Computed values

With DFT-HSE06, we obtain for a (001) slab of orthorhombic PbO (lead monoxide) (P212121) (d_slab = 13.0 Å) a calculated energy band gap of 2.72 eV. Measurements on bulk PbO (phase not stated) find a band gap of 2.8 eV.

Calculations on Fe substituting for Ru in La3Ru (Pnma) (1 in 8) with optB86b-vdW yield a mean density of states in a window of roughly ±0.4 eV centred on E_F of 1.169 states/eV per atom.

Calculations on a Cu atom occupying a Zn lattice site (site 2 of 3) in orthorhombic Ba2Zn4In3Sn (C222) (sublattice concentration 1/12) with DFT-HSE06 yield a mean density of states in a window of roughly ±0.4 eV centred on E_F of 0.378 states/eV per atom.

Calculations on cubic TiNb (Pm-3m) with DFT-PBEsol yield a formation enthalpy of 0.07 eV atom⁻¹.